{"compound": "GeSc", "space_group": "Cmcm, no. 63", "system": "+4.5% shear, axes [001] and [100]", "method": "r2SCAN meta-GGA", "mean nearest-neighbour distance [angstrom]": 2.671, "shortest bond length from Ge to its first coordination sphere [angstrom]": 2.611, "longest Ge bond length in the first coordination shell [angstrom]": 3.038}
{"compound": "AsBe₂CaP", "space_group": "I4mm, no. 107", "system": "lattice fixed to that of SrBe₂PAs", "method": "HSE06 hybrid DFT", "mean nearest-neighbour distance [angstrom]": 2.455, "⟨d⟩ from the Ca site to its 20 NNs [angstrom]": 3.497}
{"compound": "CdPb3Se2STe", "space_group": "Cm", "system": "on the lattice of CdHg3Se2STe", "method": "r2SCAN meta-GGA", "mean nearest-neighbour distance [angstrom]": 2.732, "⟨d⟩ from the Pb site to its 4 NNs [angstrom]": 2.974}
{"compound": "Cd₃Cl₂Te₂", "space_group": "I2₁3, no. 199", "system": "lattice fixed to that of Hg₃Te₂Cl₂", "method": "r2SCAN meta-GGA", "mean nearest-neighbour distance [angstrom]": 2.753, "⟨d⟩ from the Cd site to its 4 NNs [angstrom]": 2.761}
{"compound": "Ag₂Ga₂SSe₃", "space_group": "C2, no. 5", "system": "+1.6% biaxial strain in (001), no Poisson relaxation", "method": "HSE06 hybrid DFT", "mean nearest-neighbour distance [angstrom]": 2.437, "shortest bond length from Ga to its first coordination sphere [angstrom]": 2.328, "longest Ga bond length in the first coordination shell [angstrom]": 2.442}
{"compound": "AlB2-type B₂Zr", "system": "+2.25% shear, axes [112̄0] and [11̄00]", "method": "r2SCAN meta-GGA", "mean nearest-neighbour distance [angstrom]": 2.050, "shortest bond length from B to its first coordination sphere [angstrom]": 1.806, "longest B bond length in the first coordination shell [angstrom]": 1.851}
{"compound": "LaIrCo2", "space_group": "R-3m", "system": "on the lattice of LaFeCo2", "method": "r2SCAN meta-GGA", "mean nearest-neighbour distance [angstrom]": 2.517, "⟨d⟩ from the Ir site to its 6 NNs [angstrom]": 2.387}
{"compound": "SnSi2", "space_group": "I41/amd", "system": "on the lattice of GeSi2", "method": "r2SCAN meta-GGA", "mean nearest-neighbour distance [angstrom]": 2.330, "⟨d⟩ from the Sn site to its 4 NNs [angstrom]": 2.447}
{"compound": "B₂PSb", "space_group": "P4̄m2, no. 115", "system": "+1.12% shear, axes [110] and [001]", "method": "DFT (PBEsol)", "mean nearest-neighbour distance [angstrom]": 2.058, "shortest bond length from Sb to its first coordination sphere [angstrom]": 2.204, "longest Sb bond length in the first coordination shell [angstrom]": 2.213}
{"compound": "PtPd2Al", "space_group": "P4/mmm", "system": "on the lattice of PtPd2In", "method": "r2SCAN meta-GGA", "mean nearest-neighbour distance [angstrom]": 2.820, "⟨d⟩ from the Al site to its 12 NNs [angstrom]": 2.831}
{"compound": "HfS₂Se₂Sn", "space_group": "P3m1, no. 156", "system": "lattice fixed to that of SnPtS₂Se₂", "method": "r²SCAN+rVV10", "mean nearest-neighbour distance [angstrom]": 2.587, "⟨d⟩ from the Hf site to its 6 NNs [angstrom]": 2.594}
{"compound": "IrRuY", "space_group": "Imma, no. 74", "system": "+3% biaxial strain in (001), no Poisson relaxation", "method": "r2SCAN meta-GGA", "mean nearest-neighbour distance [angstrom]": 2.833, "shortest bond length from Ir to its first coordination sphere [angstrom]": 2.710, "longest Ir bond length in the first coordination shell [angstrom]": 2.783}